Computed values

| Compound | Space group | Case | Method | Remark | Result |
|---|---|---|---|---|---|
| Ni3Sn-type MoRh3 | - | - | r2SCAN+SOC + Boltzmann transport | the same calculation in r2SCAN missed its lab check | phonon-limited electrical resistivity along a at 673 K 47.5 μΩ-cm; phonon-limited electrical resistivity along c at 673 K 46.4 μΩ-cm; ρph,avg at 673 K (average over directions) 47.1 μΩ-cm |
| SiHBr2 adsorbed on Si-terminated tetragonal MoSi2(112) | - | - | rev-vdW-DF2 | - | nearest-neighbor distance from adsorbate Si to surface Si 2.34 Å; Br–Si bond length in the adsorbate 2.25 Å; Si–H bond length in the adsorbate 1.49 Å |
| polar orthorhombic (Pca21) Hf0.5Zr0.5O2 with Gd on 6.25% of the cation sites and compensating vacancies on 1.56% of the O sites | - | (111) film at -2% biaxial strain, one quasi-random Hf15Zr15Gd2O63 cell, uniform polarization reversal through the tetragonal structure | HSE06 on r2SCAN+rVV10 geometries | 4f levels left out | calculated Eg (at the transition state) 5.17 eV |
| α-quartz silica | P3221 | gallium substitutional on silicon (GaSi), charge +1, spin 1, about C1 symmetry, nucleus: Ga with 4 O at 1.74 to 1.93 Å, part of the defect, 1.89 Å from the atom with the most spin | HSE06 | HSE06, which gave the structure, may spread the hole too far | nuclear quadrupole coupling constant (NQCC) of gallium-69 -57.6 MHz; quadrupole asymmetry parameter 0.57; net spin within the atom's Voronoi cell -0.013 electrons; s-orbital spin population in the atom's PAW sphere -0.009 electrons; spin-up minus spin-down p occupation in the atom's PAW sphere -0.019 electrons; d contribution to the site's PAW-sphere spin magnetisation 0.007 electrons |
| c-silicon | - | diffusion of interstitial sodium, path: the lowest for long-range travel, charge +1 | r2SCAN | this method missed its lab check | diffusion barrier at -1.5% volume change under isotropic (hydrostatic) strain 1.232 eV; diffusion barrier at +1.5% volume change under isotropic (hydrostatic) strain 1.168 eV; minimum hopping barrier among orientations at ε_biaxial = -2% in the (001) plane 1.247 eV; minimum hopping barrier among orientations at ε_biaxial = +2% in the (001) plane 1.141 eV; diffusion barrier for the most favourable orientation under uniaxial [110] loading, strain -1% 1.172 eV; diffusion barrier for the most favourable orientation under uniaxial [110] loading, strain +1% 1.149 eV |
| amorphous InGaZnO_x (In/Ga/Zn molar ratio 4/2/3) | - | Ga atom (bonded to 4 O; 3.75 Å from the defect) at an O vacancy holding one H (charge +1; as H on metal; the missing O was bonded to 2 In and 1 Ga; nearest metals Ga at 1.7 Å, In at 2.2 Å, In at 2.3 Å, Zn at 2.7 Å and Zn at 3.5 Å) | r2SCAN | such values missed their lab check; a learned potential made the glass | ⁷¹Ga NMR quadrupolar coupling parameter C_Q 16.0 MHz; η (EFG) 0.15 |
| ruthenium (Ru) | P63/mmc | substrate-free layer, 2.99 nm thick, parallel to the (0001) plane, slab of 14 atomic layers, ordered N adlayer (7.9 atoms/nm²) on the top surface, 300 K, transport along [11-20], projected onto atomic spheres | r2SCAN | - | relative contribution of adsorbed nitrogen to the ballistic conductance 0.6 %; relative contribution of atomic layer 1 from the top to the ballistic conductance 6.8 %; relative contribution of atomic layer 2 from the top to the ballistic conductance 6.8 %; relative contribution of atomic layer 3 from the top to the ballistic conductance 6.5 %; relative contribution of atomic layer 4 from the top to the ballistic conductance 6.6 %; relative contribution of atomic layer 5 from the top to the ballistic conductance 6.7 % |
| monoclinic HfO2 | P21/c | interstitial Fe, charge +2, spin 2, about Ci symmetry, nucleus: Fe with 4 O at 1.94 to 1.98 Å and 2 Hf at 2.54 Å, part of the defect and with the most spin | DD-PBE0 on HSE06 geometries | - | net spin within the atom's Voronoi cell 3.599 electrons |
| gaseous SnHCl3 | - | name: trichlorohydridotin | ωB97M-V without VV10//ωB97X-D3(BJ) | - | μ 1.96 D |
| amorphous In-Ga oxide (In:Ga = 1:2) | - | O atom (bonded to 3 Ga; 2.22 Å from the defect) at an O vacancy (charge +2; the missing O was bonded to 4 Ga; nearest metals Ga at 2.1 Å, Ga at 2.1 Å, Ga at 2.1 Å, Ga at 2.2 Å and Ga at 3.3 Å) | r2SCAN | such values missed their lab check; a learned potential made the glass | ¹⁷O C_Q 5.65 MHz; η (EFG) 0.40 |
| zinc-blende boron arsenide | - | interstitial nickel atom (Ni(i)) | DD-RSH-CAM | a lower state may be missing; this method missed its lab check on levels | zero-phonon line (ZPL) for hole capture at q = 0 1.24 eV; reorganisation energy λ for hole capture by a centre of charge 0 0.09 eV; peak photon energy emitted if hole capture by the 0 charge state is radiative 1.15 eV; spectral width of the emission at room temperature (h⁺ capture, initial q = 0) 0.16 eV |
| amorphous Si3N4 with 4.3 NH2 and 4.3 NH per nm² | - | reaction N-H* + MoCl5 → N-MoCl4* + HCl at a full inhibitor layer of benzenethiol (bound by PhSH + NH2* → C6H5S* + NH3; 3.4 per nm²), less one molecule per cell,, 1.16 nm² cell, gas at 10 Pa | transition-state theory on HSE06-D3(BJ)//r2SCAN+rVV10 | not checked against measurements; from a constrained structure, not a true saddle; its edge-sharing tetrahedra may be unusually reactive; one patch of a glass that a learned potential made; the slab has a lower form; with estimated vibrations | log10 of the net turnover frequency in s⁻¹ at 250 °C, neglecting competing reactions 4.1; log10 of the net turnover frequency in s⁻¹ at 400 °C, neglecting competing reactions 4.1; log10 of the net turnover frequency in s⁻¹ at 550 °C, neglecting competing reactions 3.8 |
| amorphous WO3 with 4.1 OH per nm² (a model of tungsten's native oxide) versus amorphous SiO2 with 4.1 OH per nm² | - | initial uptake of bis(cyclopentadienyl)dimethylhafnium with no inhibitor, precursor at 10 Pa | transition-state theory on HSE06-D3(BJ)//r2SCAN+rVV10 (no better than guessing on published processes) | r2SCAN+rVV10 missed its lab check on sticking probabilities; first steps on ideal surfaces, not a film's selectivity; one patch of a glass that a learned potential made; the slab has a lower form; this approach missed its lab check on selectivity | log10 of the uptake rate on oxidised W over that on SiO2 at 150 °C 0.0; log10 of the uptake rate on oxidised W over that on SiO2 at 250 °C 0.0; log10 of the uptake rate on oxidised W over that on SiO2 at 350 °C 0.1 |
| the reaction Ni(dmap)* → Ni(CH3N(CH3)CH2C(CH3)O)* + H* on Ni/Si-terminated NiSi(111) | - | dmap: 1-dimethylamino-2-propoxide | harmonic transition-state theory on RPBE//rev-vdW-DF2 | the barrier may be too low, as DFT didn't follow the whole path | log10(k1/s⁻¹), forward step, T = 200 °C -6.0; log10(k1/s⁻¹), forward step, T = 300 °C -2.6; log10(k1/s⁻¹), forward step, T = 400 °C -0.2; lg(k_rev/s⁻¹) at 300 °C, site-normalised, unit coverages 1.4 |
| decomposition of adsorbed CH3N(C)CH to adsorbed CH3NC and adsorbed CH on the W(110) surface | - | - | RPBE//rev-vdW-DF2 | - | activation energy from the adsorbed reactant 0.52 eV |
| isolated Sc⁰–Bi⁰ atom pair | - | lowest electronic state found, head-on collision, vs. center-of-mass energy | scalar-relativistic PBE0 | not checked against measurements | r_min at 300 eV 0.903 Å; r_min at 1000 eV 0.652 Å; r_min at 3000 eV 0.461 Å |